Computed values

Formula & Space group & System & Functional & Remark & Result \\
\hline
Ta₃W₄Mo(110) surface & P4/mmm & film thickness 9.0 Å & HSE06 & doubtful & D(E) averaged from about 0.2 eV below to about 0.2 eV above E_F 0.482 states/eV per atom \\
Ti₃Zn₂Ga & P4/mmm & - & r²SCAN+D3(BJ)+SOC & - & D(E) averaged from about 0.2 eV below to about 0.2 eV above E_F 0.910 states/eV per atom \\
VCoGe(010) surface & Pnma & film thickness 7.3 Å & PBEsol & - & specific surface energy 2.6 J/m2 \\
TiW₂NbO₈(010) surface & Cmm2 & film thickness 10.3 Å & r²SCAN+SOC & doubtful: it includes the strain energy of another functional's geometry & specific surface energy 1.4 J/m2 \\
K₃ZnH₅ & I4/mcm & - & PBEsol+D3 & - & electron band mass 0.55 m0 \\
ordered InCl₀.₆I₀.₄(100) surface & C2/m & film thickness 6.3 Å & MACE-MPA-0 (machine-learned potential) & - & specific surface energy 0.1 J/m2 \\
SrTcO₃(110) surface & C2/m & film thickness 10.4 Å & HISS & - & theoretical E_g^dir 2.336 eV \\
MnAl₅ & P2₁/m & substitutional Sn impurity at the Al site (Sn_Al) (site 4 of 4), 1-in-30 replacement & MACE-MPA-0 (machine-learned potential) & - & substitution energy E_sub 0.6 eV \\
orthorhombic GdCrO₃(100) surface & - & film thickness 11.0 Å & HSE06 & not the ground state & magnetic moment 2.0 μ_B/atom \\
Cr3Si-type Nb₃Rh & - & substitutional Mn impurity at the Nb site (Mn_Nb), 1-in-24 replacement & r²SCAN+rVV10 & - & D(E) averaged from about 0.4 eV below to about 0.4 eV above E_F 0.796 states/eV per atom; spin polarisation near the Fermi level 2.76 %; largest local magnetic moment (spin contribution) 3.437 Bohr magnetons \\
La3Te2S & P-3m1 & (11-20) surface, 8.6 Å film & TASK & - & theoretical E_g 0.0 eV \\
Sc₆Sb₅Se & C2/m & neutral O interstitial (Oᵢ), 36 atoms per supercell, pure elements as reference & MACE-MPA-0 (machine-learned potential) & - & formation energy -2.6 eV \\